At the PBEsol level, TaNi6As in P4/mmm shows a mean atomic volume of 11.5 Å^3/atom.